First-principles data

| Formula | Space group | Case | measured | Method | Remark | Surface energy [J/m^2] |
|---|---|---|---|---|---|---|
| HfTaVC₂(112̄0) surface | R3m | 4.7 Å film | - | r2SCAN+D3(BJ)-ATM | - | 3.41 |
| Ta₆Nb(100) surface | C2/m | 15.4 Å film | - | r2SCAN+SOC | doubtful: it includes the strain energy of another functional's geometry | 2.76 |
| CaSc₄Ga₅(110) surface | P4/mmm | 7.1 Å film | - | r2SCAN+D3(BJ) | - | 1.32 |
| InAlBP₃(112̄0) surface | P3m1 | 7.4 Å film | - | PET-OMAD-S (machine-learned potential) | - | 0.51 |
| zinc telluride(110) surface | - | 12.8 Å film | surface energy = 0.56 J/m² ((110) face, fracture energy, fracture experiments) | DFT-PBEsol | - | 0.34 |
| BiGaO3 | Pmc21 | (010) surface, 11.8 Å film | - | HISS | doubtful: it includes the strain energy of another functional's geometry | 1.14 |
| cubic potassium hexafluorogermanate(110) surface | - | 11.6 Å film | - | DFT-PBEsol | - | 0.15 |
| YZr₅In₆(001) surface | Immm | 6.7 Å film | - | optPBE-vdW | doubtful: it includes the strain energy of another functional's geometry | 1.36 |
| Hg2Zn3S5 | Imm2 | (100) surface, 3.9 Å film | - | DFT-r2SCAN | - | 0.32 |
| YTaN2O | Pnma | (001) surface, 11.0 Å film | - | DFT-PBEsol | - | 1.78 |
| Mn2FeCo | I-4m2 | (100) surface, 6.9 Å film | - | DFT-PBEsol | doubtful | 3.63 |
| ZnAl3 | C2/m | (010) surface, 8.4 Å film | - | DFT (LDA) | doubtful: it includes the strain energy of another functional's geometry | 1.07 |
| Ti₅Pd(100) surface | Cmmm | 8.7 Å film | - | DFT-HSE06 | doubtful: it includes the strain energy of another functional's geometry | 1.88 |
| Co4Ni3 | Immm | (100) surface, 4.9 Å film | - | vdW-DF2 | doubtful: it includes the strain energy of another functional's geometry | 1.79 |
| La₃P₂(112̄0) surface | R3̄m | 4.1 Å film | - | DFT-PBEsol | - | 0.99 |
| BaHfSe₃(001) surface | Cmcm | 13.0 Å film | - | PET-MAD-S 1.6 (machine-learned potential) | - | 0.45 |
| zirconium monosulfide(100) surface | P4/nmm | 5.4 Å film | - | PET-OMAD-S (machine-learned potential) | - | 1.33 |
| CoCrP₂(010) surface | P2₁/m | 9.2 Å film | - | PET-OMat-S (machine-learned potential) | - | 1.79 |
| SrCaInN(001) surface | Cmcm | 14.8 Å film | - | r2SCAN+SOC | - | 0.66 |
| CeCoC₂(010) surface | Cc | 10.4 Å film | - | DFT-HSE06 | doubtful: it includes the strain energy of another functional's geometry | 1.44 |
| HfTiTaPd(110) surface | P4mm | 11.4 Å film | - | HISS | doubtful: it includes the strain energy of another functional's geometry | 2.15 |
| MgIn₂(010) surface | Cm | 10.0 Å film | - | DFT-r2SCAN | - | 0.49 |
| ordered Cs₀.₅Li₀.₅CuBr₂(001) surface | I222 | 13.5 Å film | - | r2SCAN+D4+SOC | doubtful: it includes the strain energy of another functional's geometry | 0.14 |
| TiNiAl₂(112̄0) surface | P3m1 | 8.4 Å film | - | HISS | doubtful: it includes the strain energy of another functional's geometry | 1.60 |
| FrLuSe₂(112̄0) surface | R3̄m | 4.1 Å film | - | HSE12s | doubtful: it includes the strain energy of another functional's geometry | 0.27 |
| RuP₃(001) surface | P1̄ | 18.1 Å film | - | r2SCAN+D3(BJ) | - | 2.24 |
| In₄Bi(010) surface | C2/m | 4.7 Å film | - | rMS-RPBEl | doubtful: it includes the strain energy of another functional's geometry | 0.32 |
| Sc3Se2S | Immm | (100) surface, 7.5 Å film | - | DFT (LDA) | doubtful: it includes the strain energy of another functional's geometry | 1.11 |
| TiPt3 | I4/mmm | (100) surface, 9.7 Å film | - | DFT-HSE06 | doubtful: it includes the strain energy of another functional's geometry | 2.48 |
| MgLaSn(100) surface | P4/nmm | 4.6 Å film | - | r2SCAN+SOC | - | 0.93 |
| SnPtO₄(110) surface | I4₁md | 6.9 Å film | - | DFT-HSE06 | - | 1.70 |
| ScAgSe₂(101̄0) surface | P3̄m1 | 16.7 Å film | - | DFT-PBEsol | - | 0.59 |